First-principles data

| compound | space group | case | theory | remark | substitution energy [eV] |
|---|---|---|---|---|---|
| TaNb2Rh3 | P4/mmm, tetragonal | substitutional tungsten on the tantalum site, on 1 of 4 sublattice sites | MACE-MPA-0 (machine-learned potential) | - | 0.77 |
| D022 niobium trialuminide | - | substitutional copper on the aluminum site (site 2 of 2), on 1 of 27 sublattice sites | MACE-MPA-0 (machine-learned potential) | - | 0.51 |
| V2GaC MAX phase | - | substitutional lead on the gallium site, on 1 of 8 sublattice sites | r2SCAN+SOC | doubtful: it includes the strain energy of another functional's geometry | 1.70 |
| Ca2MgPd3Sb4 | P-4m2, tetragonal | substitutional yttrium on the calcium site, on 1 of 8 sublattice sites | r²SCAN | - | -0.10 |
| orthorhombic beryllium silicon nitride | Pna2_1, orthorhombic | substitutional arsenic on the nitrogen site (site 2 of 2), on 1 of 32 sublattice sites | LDA | doubtful: it includes the strain energy of another functional's geometry | 6.97 |
| YCuPbS3 | Pnma, orthorhombic | substitutional bismuth on the lead site, on 1 of 8 sublattice sites | GGA-PBEsol | doubtful | 1.54 |
| orthorhombic magnesium germanium nitride | - | substitutional phosphorus on the nitrogen site (site 2 of 2), on 1 of 16 sublattice sites | HSE | doubtful | 2.01 |
| Hf2Ti3VN6 | Pm, monoclinic | substitutional fluorine on the nitrogen site (next to 2 Hf, 2 Ti and 2 V), on 1 of 12 sublattice sites | GGA-PBEsol | doubtful: the cell isn't fully relaxed | -0.24 |
| Ti2TaSn | P4_2/mmc, tetragonal | substitutional hafnium on the titanium site, on 1 of 16 sublattice sites | GGA-PBEsol | - | 0.17 |
| Ni2AuIn2 | P3m1, trigonal | substitutional cadmium on the gold site (6-fold site), on 1 of 6 sublattice sites | r²SCAN | - | -0.15 |
| B2 PdAl | Pm-3m, cubic | substitutional lead on the aluminum site, on 1 of 16 sublattice sites | AM05 | doubtful: it includes the strain energy of another functional's geometry | 2.48 |
| SrLaAs2O8 | I-4 | Sn substituting for As (site 1 of 2), 1 in 4 | GGA-PBEsol | - | 2.31 |
| VWCr2 | P4/mmm | Hf substituting for W, 1 in 8 | GGA-PBEsol | - | 0.82 |
| ZrCuSn | P-6m2, hexagonal | substitutional arsenic on the tin site, on 1 of 12 sublattice sites | r²SCAN | - | -0.50 |
| Y2RuAgC | P4/mmm, tetragonal | substitutional copper on the silver site, on 1 of 6 sublattice sites | PET-MAD-S 1.6 (machine-learned potential) | - | 0.34 |
| Ru3Co4Ge2Si2 | P3m1 | Pt substituting for Ru (7-fold site), 1 in 9 | vdW-DF2 | doubtful: it includes the strain energy of another functional's geometry | -0.28 |
| GeSiC3 | Cm | B substituting for C (site 6 of 6), 1 in 18 | SCAN+rVV10 | doubtful: it includes the strain energy of another functional's geometry | -2.51 |
| Ti2Ta2C3 | P-1, triclinic | substitutional scandium on the tantalum site, on 1 of 8 sublattice sites | r2SCAN+SOC | doubtful: it includes the strain energy of another functional's geometry | -0.07 |
| SrHf2N3 | C2/m, monoclinic | substitutional fluorine on the nitrogen site (4-fold site), on 1 of 15 sublattice sites | SG4 | doubtful: it includes the strain energy of another functional's geometry | -0.20 |
| Li4CuBr5 | R3m | Se substituting for Br (site 3 of 5), 1 in 15 | r²SCAN | - | 0.95 |
| B8 aluminum monophosphide | - | substitutional chromium on the aluminum site, on 1 of 18 sublattice sites | HSE | - | -0.22 |
| TaSn4Se10 | P-3m1, trigonal | substitutional chlorine on the selenium site (site 2 of 5), on 1 of 30 sublattice sites | r2SCAN+rVV10 | - | -0.66 |
| α-PbO2-type germanium oxide | - | substitutional palladium on the germanium site, on 1 of 8 sublattice sites | r²SCAN | - | 4.24 |
| Rh4Ge3Si | Pm | Al substituting for Ge (site 3 of 3), 1 in 12 | HSE | - | -0.42 |
| 1T-tantalum disulphide | P-3m1, trigonal | substitutional titanium on the tantalum site, on 1 of 9 sublattice sites | r²SCAN | doubtful: it includes the strain energy of another functional's geometry | -1.14 |
| Ni9ZnSb2 | P4/mmm, tetragonal | substitutional gallium on the zinc site, on 1 of 4 sublattice sites | r²SCAN | - | -0.57 |
| rock-salt baria | - | substitutional phosphorus on the oxygen site, on 1 of 16 sublattice sites | HSE | doubtful: it includes the strain energy of another functional's geometry | 5.87 |
| HfZr2Ti5N4 | Pmm2 | C substituting for N (next to 1 Hf and 5 Ti), 1 in 12 | HSE | - | 1.69 |
| Zr3NbC2N2 | R-3m | Mo substituting for Nb, 1 in 4 | r2SCAN+SOC | doubtful: it includes the strain energy of another functional's geometry | 1.48 |
| TaSe2 | - | Nb substituting for Ta in a sheet, 1 in 12 | GGA-PBEsol | doubtful: a reported test of magnetic order or of stability may not show what is said of it | -0.17 |
| wurtzite MgTe | P63mc | Ti substituting for Mg, 1 in 24 | GGA-PBEsol | - | 1.89 |
| Ca2ZrO4 | Pbam | P substituting for O (5-fold site), 1 in 16 | HSE | - | 7.85 |